Relaxed structures from a DFT study of Cl on O's site next to Sc on Zr's site in ZrO2 (P21/c); on the O site with 3 Zr at a mean 2.09 Å

They can include metastable forms, forms that only their symmetry keeps from distorting, and reference structures, such as a clean host or a free molecule. Many lattices were held, and may come from another functional. Learned potentials proposed many of the starting structures, and made any amorphous part.

A supercell with the defect (1 Cl, 95 O, 1 Sc and 47 Zr atoms, charge -1, net moment 1 μB), relaxed in HSE06:
144
Lattice="-4.2917 -10.4497 -5.2508 4.2917 -10.4497 5.2508 -11.1685 5.2249 5.2802" pbc="T T T"
Zr -3.379 -10.235 -3.751
O -4.956 -9.143 -2.764
O -4.508 -11.822 -2.459
O -4.489 -6.617 -2.53
O -2.619 -14.783 -1.826
O -7.773 -9.577 -1.838
O -2.631 -9.582 -1.831
O -2.712 -4.489 -1.817
Zr -6.057 -10.673 -1.519
Zr -6.047 -5.477 -1.522
Zr -3.807 -13.297 -1.066
Zr -8.957 -8.066 -1.088
Zr -3.813 -8.073 -1.103
O -2.087 -17.395 -0.805
O -7.245 -12.169 -0.797
O -2.101 -12.17 -0.79
O -7.245 -6.987 -0.778
O -2.074 -7.003 -0.81
O -12.418 -6.93 -0.773
O -0.166 -19.588 -0.139
O -5.382 -14.418 -0.107
O -0.218 -14.397 -0.129
O -10.533 -9.169 -0.108
O -5.385 -9.199 -0.121
O -0.221 -9.188 -0.122
O -10.544 -3.958 -0.105
O -0.239 -3.989 -0.083
O -5.636 -4.007 0.014
O -4.927 -11.727 0.146
O -10.074 -6.492 0.141
O -4.899 -6.538 0.133
O -3.056 -13.961 0.811
O -8.204 -8.731 0.821
O -3.054 -8.741 0.804
O -13.327 -3.501 0.827
O -3.104 -3.518 0.772
O -8.277 -3.444 0.864
Zr -1.327 -18.08 1.088
Zr -6.487 -12.84 1.118
Zr -1.332 -12.832 1.096
Zr -11.647 -7.615 1.117
Zr -6.491 -7.608 1.113
Zr -1.336 -7.629 1.105
Zr -11.616 -2.389 1.127
Zr -6.517 -2.381 1.146
Zr -1.298 -2.453 1.201
Zr 0.923 -15.46 1.524
Zr -4.249 -10.233 1.538
Zr 0.935 -10.217 1.504
Zr -4.258 -5.022 1.548
Zr 0.925 -5.018 1.518
Zr -4.246 0.199 1.516
Zr -4.24 -15.466 1.551
Zr -9.395 -10.225 1.554
Zr -9.4 -5.003 1.55
O -2.553 -16.611 1.834
O -7.68 -11.338 1.848
O -2.558 -11.347 1.83
O -7.676 -6.09 1.832
O -2.527 -6.126 1.837
O -2.525 -0.933 1.783
O -7.703 -0.848 1.848
O -12.825 -6.115 1.858
O -0.769 -14.386 2.46
O -5.817 -14.33 2.517
O -10.959 -9.089 2.525
O -5.817 -9.103 2.521
O -0.673 -9.114 2.506
O -10.964 -3.875 2.536
O -0.658 -3.902 2.533
O -5.805 1.34 2.507
O -5.81 -3.873 2.566
O -0.25 -11.838 2.725
O -5.354 -17.03 2.768
O -5.357 -11.793 2.771
O -10.496 -11.748 2.773
O -10.501 -6.563 2.77
O -5.356 -6.568 2.758
O -0.194 -6.573 2.754
O -10.513 -1.33 2.775
O -5.363 -1.335 2.761
O -8.617 -14.771 3.437
O -3.506 -14.8 3.446
O -3.492 -9.565 3.441
O 1.672 -9.535 3.381
O -3.468 -4.332 3.427
O -8.643 -9.574 3.464
O -8.649 -4.349 3.474
O -8.651 0.931 3.453
Zr -6.919 -15.893 3.746
Zr -1.769 -10.682 3.721
Zr -1.768 -5.468 3.744
Zr -12.074 -5.447 3.75
Zr -6.938 -0.187 3.728
Zr -12.062 -10.657 3.76
Zr -6.905 -10.653 3.751
Zr -6.924 -5.436 3.751
Zr -12.112 -0.22 3.752
Cl 2.356 -12.391 4.023
Zr 0.489 -8.077 4.144
Zr 0.177 -13.49 4.174
Zr -4.673 -13.288 4.17
Zr -9.78 -13.24 4.179
Zr -4.683 -8.058 4.169
Zr -9.817 -8.047 4.177
Zr -9.837 -2.818 4.175
Zr -4.676 -2.831 4.162
Zr -9.878 2.449 4.188
O -8.072 -6.997 4.425
O -8.108 -1.706 4.447
O -8.082 -12.163 4.476
O -2.956 -12.189 4.462
O -2.961 -6.955 4.461
O -1.085 -9.194 5.132
O -6.24 -3.946 5.148
O -6.246 -9.164 5.16
O -10.925 -11.704 5.392
O -5.779 -11.696 5.396
O -0.651 -11.736 5.377
O -10.928 -6.491 5.386
O -5.763 -6.481 5.372
O -0.635 -6.505 5.385
O -10.941 -1.277 5.406
O -5.779 -1.251 5.382
O -10.924 3.9 5.503
O 1.252 -8.758 6.031
O -3.899 -3.496 6.046
O -9.086 -8.67 6.12
O -3.917 -8.713 6.066
O -9.092 -3.418 6.077
O -9.068 1.722 6.074
Zr -7.344 -2.352 6.342
Zr -7.354 -7.558 6.389
Zr -2.191 -7.624 6.362
Zr -5.126 -10.197 6.815
Zr -5.076 -5.01 6.778
O -8.436 -5.923 6.892
O -8.52 -11.324 7.067
O -3.361 -6.101 7.079
O -8.521 -0.86 7.093
O -6.586 -3.772 7.732
O -6.691 -9.068 7.798
O -6.156 -6.506 7.999
Sc -7.642 -5.127 8.811
